First-principles data

V6Ga2C (P4/mmm) was studied in r2SCAN, where its mean atomic volume equals 13 Å3/atom.

LaLu2Ni4Zn2 (C2/m) was studied in MACE-MPA-0 (machine-learned potential), where its E_form equals -0.5 eV per atom.

Within r²SCAN+rVV10, C10H2F2O2S2 (C2/c) is found to have an orientationally averaged effective hole mass (harmonic average) of 4.556 m₀.

SrCuGe (P63/mmc) was studied in WC, where its density of electronic states g(E) within roughly 0.2 eV on either side of the Fermi level equals 0.790 states/eV per atom.

Within RPA@PBEsol, NbCo2Ge (Fm-3m) (remark: doubtful: it includes the strain energy of another functional's geometry) is found to have an E_form of -0.2 eV per atom.

Within PET-OMat-S (machine-learned potential), V2CrGaO6 (R3) is found to have a mean atomic volume of 11 Å3/atom.

ordered Cs0.25Rb0.75GdTe2 (R-3m) was studied in PBEsol (remark: without LO-TO splitting), where its highest-frequency Γ mode without LO–TO splitting equals 142 cm⁻¹.

Within EAM (force field), FeCo3Pt3 (R3m) (remark: without LO-TO splitting) is found to have a highest-frequency Γ mode without LO–TO splitting of 275 cm⁻¹.

BaNiPb2 (Cmcm) was studied in PBEsol, where its density ρ equals 9.267 g cm⁻³, its average nearest-neighbor distance equals 2.840 Å, its unit-cell edge length a equals 4.865 Å, its cell parameter along the b axis equals 18.73 Å, its c equals 4.802 Å and its average first-shell bond length around the Pb site equals 2.667 Å.

FePtF6 (P-31c) (AFM, alternating (0001) planes) was studied in r2SCAN, where its density of electronic states g(E) within roughly 0.4 eV on either side of the Fermi level equals 0.515 states/eV per atom, its spin polarisation of the electronic states near the Fermi level equals 17.96 % and its maximum atom-resolved spin moment equals 4.078 μB.

Ti3Fe2Co (Cm) was studied in MACE-MPA-0 (machine-learned potential), where its E_form equals -0.2 eV per atom.

Within r2SCAN, Mg2LaZnAs3 (P63/mmc) is found to have an E_form of -1.0 eV per atom.

Within PBEsol, AuBiS2 (R-3m) (remark: without LO-TO splitting) is found to have a highest-frequency Γ mode without LO–TO splitting of 251 cm⁻¹.

Within r2SCAN, NaAg2AlCl6 (R3) (+2.4% equibiaxial strain in (10-10), other strain components zero) is found to have an average nearest-neighbor distance of 2.449 Å, a smallest first-neighbour distance of silver of 2.632 Å and a d_max from Ag to its first coordination shell of 3.046 Å.

InGeTe2 (P4/mmm) was studied in SCAN (remark: doubtful: it includes the strain energy of another functional's geometry), where its E_form equals -0.2 eV per atom.

PbCdTe2 (R3m) was studied in LDA, where its orientationally averaged effective hole mass (harmonic average) equals 0.386 m₀.

Within HSE06, Ta3Mn2Pd (P4/mmm) (remark: doubtful: it includes the strain energy of another functional's geometry) is found to have an E_form of 0.2 eV per atom.

RbBrCl2 (R-3m) was studied in PBEsol, where its lowest optical phonon frequency at Γ (imaginary shown as negative) equals 53.87 cm⁻¹, its average electronic part of the relative permittivity equals 3.396, its n_∞ (orientational average) equals 1.843 and its birefringence Δn (n_e − n_o) equals 0.591.

Au2BiSe (R-3m) was studied in r2SCAN, where its density of electronic states g(E) within roughly 0.2 eV on either side of the Fermi level equals 0.416 states/eV per atom and its average band velocity magnitude at E_F equals 7.923 10⁵ m/s.

Within SevenNet-l3i5 (machine-learned potential), CuPt-ordered In0.5Ga0.5Sb (R3m) is found to have a total-energy difference E − E_R-3m of -127.1 meV atom⁻¹.

Ga2Al5Sb7 (R3m) was studied in revTPSS, where its calculated min. direct gap equals 0.709 eV.

Within r2SCAN, ordered NaZnAs0.5P0.5 (P-4m2) is found to have a VRH shear modulus G of 13.74 GPa, an E_Hill of 37.90 GPa, an elastic tensor component C11 of 75.95 GPa, an elastic tensor component C12 of 54.94 GPa and an elastic tensor component C13 of 26.13 GPa.

CrBi4Te7 (C2/m) was studied in r2SCAN, where its net magnetization equals 0.3 μB per atom.

Y4CNS2 (P2/m) (-0.8% biaxial strain in the (001) plane) was studied in PBEsol, where its density of electronic states g(E) within roughly 0.2 eV on either side of the Fermi level equals 0.211 states/eV per atom, its total energy per atom referenced to zero strain equals 1.791 meV atom⁻¹ and its half-trace of the in-plane stress tensor (compression negative) equals -2.018 GPa.